Computed values

r2SCAN+SOC predicts that LuPd2Au2 in C2/m has a mean density of states in a window of roughly ±0.4 eV centred on E_F of 0.436 states/eV per atom.

PET-OMat-S (machine-learned potential) predicts that the (001) surface plane of samarium orthovanadate (SmVO₄) in I4₁/a (11.3 Å thick) has an E_surf of 0.62 J/m2.

HSE06 hybrid DFT gives Cs₂SrZn₂S₄ in C2/m a calculated lowest direct band-gap energy E_dir of 3.375 eV.

r2SCAN meta-GGA gives Hf4Fe2PdPtSb4 in I-4 an electron band mass of 1.45 m_0.

PET-OMat-S (machine-learned potential) predicts that a V₄W₃Mn(110) slab in P4/mmm (6.4 Å thick) has an E_surf of 2.85 J/m2.

HISS gives the (11-20) surface plane of trinickel carbide (Ni₃C) in P6₃22 (9.0 Å thick) (remark: doubtful: it includes the strain energy of another functional's geometry) an E_surf of 2.37 J/m2.

r2SCAN+rVV10 gives Bi at the Sn position in TiCoCuSn in F-43m (1 of 8 replaced) (remark: doubtful: the moment doesn't fit the electron count, so bands are partly filled on this k-mesh) a total spin moment m_s of the cell of 1.214 Bohr magnetons and a maximum site-projected spin moment of 0.781 Bohr magnetons.

GGA-PBEsol predicts that a neutral Sb interstitial in Pt12AuSb3 in P4/mmm (32-atom cell, from the pure elements) (remark: doubtful: the cell's symmetry or starting geometry may have kept it from a lower structure) has a formation energy E_f of 7.15 eV.

BEEF-vdW predicts that a neutral H interstitial in HfPdCu in P4/nmm (periodic cell with 24 atoms) has a mean density of states in a window of roughly ±0.4 eV centred on E_F of 0.325 states/eV per atom.

r2SCAN meta-GGA gives a neutral Co-site vacancy (next to 12 Co) in IrCo₇ in Fm-3m (periodic cell with 32 atoms) (remark: doubtful) a total spin moment m_s of the cell of 54.95 Bohr magnetons.

r2SCAN meta-GGA predicts that neutral Ag on the Au site (next to 2 Pd and 6 Sn) in Pd₃Au₄AgSn₈ in P-3m1 (48-atom cell, chemical potentials of the pure elements) has a formation energy E_f of 0.50 eV.

GW (G0W0@r2SCAN) gives a neutral S-site vacancy (site 1 of 4) in Hf₃PtS₄Se₄ in Cm (periodic cell with 24 atoms) a calculated largest energy gap near the Fermi level of 1.187 eV and a calculated ε(lowest unoccupied) − ε(highest occupied) of 1.187 eV.

TPSS predicts that Ag at the Si position in silicon(IV) oxide (SiO₂) in Im-3m (1 of 8 replaced) has a total spin moment m_s of the cell of 1 Bohr magnetons and a maximum site-projected spin moment of 0.331 Bohr magnetons.

HSE06@PBE gives a nanosheet of B₂NAs in C2 (1 monolayer) a calculated band-gap energy of 2.15 eV.

TASK gives AsPN₂F₄ in Cm (remark: doubtful) a hole effective mass m_h* harmonically averaged over directions of 3.156 m_0.

HSE06+D3 predicts that a nanosheet of Si₂Te₂I in P-1 (1 monolayer) has a calculated band-gap energy of 2.17 eV.

HSE06 hybrid DFT gives Au substituting for Sb in rhombohedral Sb in R-3m (6.25% Au) a mean density of states in a window of roughly ±0.4 eV centred on E_F of 0.326 states/eV per atom.

r2SCAN+rVV10 gives Pd at the Ir position in CsBaIrH₆ in F-43m (1 of 8 replaced) a calculated largest energy gap near the Fermi level of 2.502 eV and a calculated ε(lowest unoccupied) − ε(highest occupied) of 0.000 eV.

HSE06 hybrid DFT predicts that a Hf₂Au₃(101) slab in P4/nmm (10.2 Å thick) has a mean density of states in a window of roughly ±0.2 eV centred on E_F of 0.412 states/eV per atom.

r2SCAN meta-GGA gives an Y₅Ru₄Ni(101) slab in P4/mmm (6.6 Å thick) a mean NN distance of 2.658 angstrom, a film thickness (nucleus to nucleus) of 5.588 angstrom and a minimum nearest-neighbour distance of 2.296 angstrom.

DFT-LDA gives a neutral Cs-site vacancy in Cs₂MgCrH₆ in P-3m1 (periodic cell with 30 atoms) a total spin moment m_s of the cell of 7 Bohr magnetons and a maximum site-projected spin moment of 2.080 Bohr magnetons.

mBEEF predicts that the (10-11) surface of La4ZnAl2 in R-3m (13.4 Å film) (remark: doubtful: it includes the strain energy of another functional's geometry) has an E_surf of 0.86 J/m2.

r2SCAN+D3(BJ)-ATM predicts that Bi at the Sb position in Sc₂SbSe in P-6m2 (1 of 12 replaced) has a substitutional energy of 0.69 eV.

SCAN+rVV10 gives a SrAu₂SiSe₄(100) slab in I222 (13.1 Å thick) (remark: doubtful: it includes the strain energy of another functional's geometry) an E_surf of 0.51 J/m2.

GW (G0W0@r2SCAN) predicts that Se substituting for N (site 1 of 4) in Hf3N2O3 in Cm (1 in 8) (remark: doubtful) has a calculated largest energy gap near the Fermi level of 1.388 eV.

GGA-PBEsol gives Ti₆MoFe in Fmmm a cell volume per atom of 15.2 Å³/atom.

MEAM (force field) predicts that a L12 TiPt₃(311) slab in Pm-3m (4.7 Å thick) has an E_surf of 2.74 J/m2.

HISS predicts that the (110) surface of Sc5CoNi4 in P4/mmm (6.6 Å film) (remark: doubtful) has a work function of 3.82 eV.

HSE06 hybrid DFT gives a thin (100)-oriented layer of SrPd₄Si₄ (thickness ≈ 8 Å, indices referred to the ordered cell, Cu substituted for the outermost Pd) a work function of 4.21 eV.

HSE06 hybrid DFT predicts that a PbTe₂(100) slab in I4/mcm (10.3 Å thick) (remark: doubtful) has a calculated band-gap energy of 0.24 eV.

HSE06 hybrid DFT gives a ScZrRuIr(110) slab in F-43m (11.4 Å thick) a work function of 4.14 eV.

r2SCAN meta-GGA gives a MgZnTe₂(010) slab in Pna2₁ (13.3 Å thick) an ionization energy of 5.82 eV.